Crystal; Case; Method; Remark; Result
amorphous InGaZnO4; "O atom (bonded to 4 In; 3.28 Å from the defect) at an O vacancy (charge +2; the missing O was bonded to 1 In, 1 Ga and 2 Zn; nearest metals Zn at 2.2 Å, Zn at 2.4 Å, In at 2.4 Å, Ga at 3.0 Å and In at 3.6 Å)"; HSE06 on r²SCAN geometries; "such values missed their lab check; a learned potential made the glass; includes a lasting rearrangement of the glass"; quadrupole coupling C_Q of ¹⁷O -2.61 MHz
amorphous SiO2 film surface with an areal OH density of 4.1/nm²; "tricarbonyl(trimethylenemethane)ruthenium adsorbed on a full inhibitor layer of methanesulfonic acid (bound by MeSO3H + OH* → CH3SO3* + H2O; 3.4 per nm²), supercell area 1.45 nm², p_gas = 10 Pa"; transition-state theory on HSE06-D3(BJ)//r²SCAN+rVV10; "not checked against measurements; one patch of a glass that a learned potential made; the slab has a lower form; with estimated vibrations"; log10 of the equilibrium fractional coverage by the intact molecule, ignoring reactions (250 °C) -7.9